First-principles data

single magnesium adatom on the silicon (100)-(2×1) surface with one chlorine atom bonded to every dimer atom
functional: DFT-PBEsol
remark: the same calculation in r2SCAN+rVV10 missed its lab check on barriers; the adatom is metastable, as it's lower once it enters or rearranges the surface; it may sink or react before it hops
adatom migration barrier for hopping in the most favourable direction: 1.086 eV